First-principles data

According to r2SCAN + SOC, holes in Sr2CaTe3 (P-3m1) has a Seebeck coefficient at 900 K and a carrier concentration of 1e+18 cm⁻³ of 603 uV/K, a Seebeck coefficient at 900 K and a carrier concentration of 1e+19 cm⁻³ of 406 uV/K, a Seebeck coefficient at 900 K and a carrier concentration of 1e+20 cm⁻³ of 215 uV/K and a Seebeck coefficient at 900 K and a carrier concentration of 1e+21 cm⁻³ of 66 uV/K.
According to r²SCAN, Zn2ZrF8 (C2/m) has a vibrational Helmholtz free energy at 50 K of 49 meV atom⁻¹, a vibrational Helmholtz free energy at 100 K of 46 meV atom⁻¹, a vibrational Helmholtz free energy at 200 K of 33 meV atom⁻¹, a vibrational Helmholtz free energy at 298 K of 11 meV atom⁻¹, a vibrational Helmholtz free energy at 600 K of -97 meV atom⁻¹ and a vibrational Helmholtz free energy at 1000 K of -298 meV atom⁻¹.